Compound  Symmetry  Case  Method  Remark  Result
Mg3HfNi4  P4/mmm  (110) surface, 4.3 Å film  HISS  -  work function φ 3.60 eV
Ca2AuO2Br  R-3m  neutral H interstitial, 24-atom cell, from the pure elements  r2SCAN  -  E_f 1.22 eV
La3AgO6  P2/m  (110) surface, 12.7 Å film  r2SCAN  -  surface energy γ 0.76 J m-2
TaWN  P31m  -  MACE-MPA-0 (machine-learned potential)  -  cell volume per atom 13.0 Å^3/atom
Mg2Sc2Au2AgZn  P-4m2, no. 115  neutral Sc-on-Ag antisite defect (Sc_{Ag}), calculated in a cell of 32 atoms  r2SCAN  -  average outward relaxation of the first-neighbor shell around the defect 0.106 angstrom; maximum host-atom displacement 0.142 angstrom
iridium oxide (IrO2)  Pa-3, no. 205  -  HISS  -  density of states within about 0.4 eV of the Fermi energy 0.528 states/eV per atom
yttrium scandium nitride (YScN2)  I41/amd, no. 141  -  r²SCAN-L  -  orientationally averaged effective hole mass (harmonic average) 0.390 m_e
V3W5  Im-3m  Zr substituting for W (next to 8 W), 1 in 20  r2SCAN  -  substitutional energy 1.65 eV
Ca4LuB3O10  Cm  Si substituting for B (site 2 of 2), 1 in 6  r2SCAN  -  substitutional energy 2.27 eV
In5AlN4As2  P3m1, no. 156  Sn-on-In substitution (Sn_{In}) (site 1 of 5), 1/15 substitution  LDA  doubtful: it includes the strain energy of another functional's geometry  substitutional energy 0.43 eV
TaSiTe  P4/nmm, no. 129  two-dimensional structure, 1-layer  LDA  -  calculated E_gap 0.00 eV
sodium iridium sulfide (NaIrS2)  P-3m1, no. 164  (10-10) surface, 12.6 Å thick film  HSE06  -  calculated E_gap 1.29 eV